- K2Na13Bi5 in I4/mmm, no. 139: r²SCAN+rVV10 magnetization M 0.00 μB/atom
- Lu3RuRhIn4 in P-6, no. 174: r²SCAN magnetization M 0.00 μB/atom
- LiFe2WO6 in Fdd2, no. 43: r²SCAN+U magnetization M 0.00 μB/atom
- Cs2CrCl5 in P4/mmm, no. 123: r²SCAN+U magnetization M 0.00 μB/atom
- dicalcium ferrite in C2, no. 5: r²SCAN+U+rVV10 magnetization M 0.00 μB/atom
- LiTi4CrBi2 in I4/mcm: r²SCAN magnetization M 0.12 μB/atom
- Ra2MgWO6 in Fm-3m, no. 225: r²SCAN magnetization M 0.00 μB/atom
- KBaCo2O6 in Pmc2_1, no. 26: r²SCAN magnetization M 0.00 μB/atom
- NaBC5 in Imm2, no. 44: r²SCAN magnetization M 0.00 μB/atom
- Rh3Te in P4/nmm: GGA-PBE magnetization M 0.09 μB/atom
- Ba4Co3O7 in I-43m, no. 217: r²SCAN+U magnetization M 0.00 μB/atom
- TiTaAlB6 in P-6m2, no. 187: GGA-PBE magnetization M 0.00 μB/atom
- NiAl2GeO6 in R3, no. 146: r²SCAN+U (remark: the magnetic order is undecided) magnetization M 0.00 μB/atom
- YNiMn2O6 in Immm, no. 71: r²SCAN magnetization M 0.60 μB/atom
- H2SiO in I-4, no. 82: r²SCAN+D4 magnetization M 0.00 μB/atom
- KIrTe2 in R-3m, no. 166: r²SCAN magnetization M 0.00 μB/atom